Simulation summary

formula & symmetry & case & functional & surface energy [J/m2] \\
\hline
AlFe$_2$ & I4$_1$/amd & (001)-oriented surface, film 16.7 angstroms in thickness & MEAM (force field) & 1.82 \\